Task: estimate the r2SCAN+rVV10 result for Y-doped wurtzite AlN with Y on 16.7% of cation sites ((0001) film at +1% biaxial strain, one quasi-random Al40Y8N48 cell) (remark: not checked against measurements).
Answer: longitudinal bulk acoustic wave velocity along the c axis, open circuit 9.20 km/s

Task: estimate the r2SCAN meta-GGA result for the F-43m GaAs host with selenium incorporated at 3.7% of the arsenic lattice positions (8.1×10²⁰ cm⁻³) (periodic array of neutral dopants, at the undoped r2SCAN lattice) (remark: rough, as the carriers share unlike valleys).
Answer: mean normal strain (εxx + εyy + εzz)/3 on freeing the cell 0.291 % and (Δa/a)/N_dopant 3.57 Å³

Q: What does ωB97X-D3(BJ) give for gaseous Rh(CO)(PMe3) (name: carbonyl(trimethylphosphine)rhodium)?
A: The distance between the central Rh atom and a coordinating C atom is 1.899 Å, the R_Rh–P is 2.339 Å and the carbon–rhodium–phosphorus angle is 179 deg.

Task: estimate the rev-vdW-DF2//r2SCAN+rVV10 result for the reaction La* + 3 F* + Hdmae(g) → La vacancy + LaF2(dmae)(g) + HF(g) (dmae = 2-dimethylaminoethoxide) at a top La atom (originally bonded to 9 F) on (0001) facet of LaF3 (1.33 nm² cell) (remark: r2SCAN+rVV10 missed its lab check on which materials etch).
Answer: energy of the overall reaction per atom removed 5.35 eV

Q: What does ωB97M-V without VV10//ωB97X-D3(BJ) give for gaseous GaCl(OH)2 (name: chlorodihydroxogallium) (remark: not checked against measurements)?
A: The isotropic static electronic polarizability is 7.27 Å³.

Task: estimate the PBEsol ΔSCF on r2SCAN+rVV10 geometries result for a Cl atom (bonded to Al; accepting an H bond from O; one of 3 alike) of intact adsorbed AlCl3 on am-SiO2 with a surface OH concentration of 4.1 per nm² (coverage 0.69 per nm²) (remark: its lab check passed, but had no case like this; one small patch, and a learned potential made the glass; the surface is metastable, as it has a lower form).
Answer: EB(Cl 2p3/2) (adsorbate-free surface E_vac = 0, calibrated to one experimental line) 205.13 eV

Task: estimate the HSE06-D3(BJ)//r2SCAN+rVV10 result for the reaction GaCH3(g) + H* → GaH(CH3)* (insertion in a surface bond) at a surface Al atom on H-terminated AlN(0001) (H on three top atoms in four, 1.00 nm² cell) (remark: not checked against measurements; other bonds change too).
Answer: overall reaction energy, from the separated reactants to the product -2.94 eV

Q: What does DFT (PBEsol) give for interstitial N at the coincidence interface of Pnma NiSi(010) with Ta-terminated WC-type TaN(0001) (one solute atom per 1.42 nm², matched at 5:19 surface cells, rotated by 7.4°, TaN strained by 3.5% and -3%) (remark: not checked against measurements; an idealized interface, with no sites tried inside the TaN)?
A: The energy of the solute at its most stable segregation site minus that at an interstitial site in bulk NiSi is -2.83 eV.

Task: estimate the r2SCAN+rVV10 result for a surface O atom (bonded to H, and to C of the adsorbate; 1.6 Å above the adsorbate-free surface's top heavy atom) beside reacted CO2 (turned into CHO3 (with OH from the slab, on Al)) on am-Al2O3 with a surface OH concentration of 7.2 per nm² (coverage 0.90 per nm²) (remark: one small patch, and a learned potential made the glass; the surface is metastable, as it has a lower form; other products may be lower).
Answer: bond length d(O-H) 0.97 Å and surface–adsorbate O–C bond length 1.34 Å

Q: What does transition-state theory on rev-vdW-DF2//r2SCAN+rVV10 give for the etch step (*Ge)(*GeH)(*Si)Si(OH) + HF(g) + H2O(g) → (*GeH)(*Si)SiF(OH) + *GeH + H2O(g) (HF breaking the Si-Ge back bond, with H2O as the proton's relay) on dimer-reconstructed (100) face of Si0.5Ge0.5 with OH bound to each dimer's silicon atom and H to its germanium partner, alternating sides along the row (at the Si that starts bonded to O at 1.66, Si at 2.36, Ge at 2.39 and Ge at 2.47 Å, whose 2.39 Å bond breaks, 1.22 nm² cell) (remark: r2SCAN+rVV10 missed its lab check on barriers; one random arrangement of the alloy)?
A: The log10 of the rate constant in s⁻¹ for reaction from the adsorbed state at 25 °C is -14.2, the log10 of the rate constant in s⁻¹ for reaction from the adsorbed state at 250 °C is -2.7 and the log10 of the rate constant in s⁻¹ for reaction from the adsorbed state at 600 °C is 3.4.

Task: estimate the binary-encounter-Bethe (BEB) theory on Hartree-Fock orbitals with an ωB97M-V threshold result for gaseous SiEt(NMe2)3 (name: tris(dimethylamino)(ethyl)silane) (remark: not checked against measurements).
Answer: electron-impact total ionization cross section (TICS) at 8 eV 0.0705 Å², electron-impact total ionization cross section (TICS) at 10 eV 0.583 Å², electron-impact total ionization cross section (TICS) at 12 eV 1.50 Å², electron-impact total ionization cross section (TICS) at 15 eV 3.79 Å², electron-impact total ionization cross section (TICS) at 20 eV 10.4 Å² and electron-impact total ionization cross section (TICS) at 30 eV 20.6 Å²

Task: estimate the r2SCAN+rVV10 result for a Cl atom (bonded to Ti of the surface) of reacted Si(nPr)Cl3 (split into C3H7Cl2Si (on Ti) and Cl (on Ti)) on TiN(100) (clean surface) (coverage 0.86 per nm²) (remark: other products may be lower).
Answer: length of the Cl-Ti bond to the substrate 2.36 Å and height above the topmost non-hydrogen atom of the adsorbate-free surface 2.4 Å